Calculated properties

| crystal | symmetry | case | theory | remark | calculated electronic band gap [eV] |
|---|---|---|---|---|---|
| In2Zn2Mg2Sr | R-3m | - | HSE06 | - | 0.0 |
| TlFe2Se2 | I4/mmm | - | r²SCAN | doubtful: it relaxed to a cell whose proportions differ from the given one's by over 8% | 0.0 |
| Cs2SiH2F4 | C2/m | (010) surface, 5.9 Å film | optB88-vdW | - | 5.0 |
| LiOH | Ama2 | - | revM06 | - | 8.4 |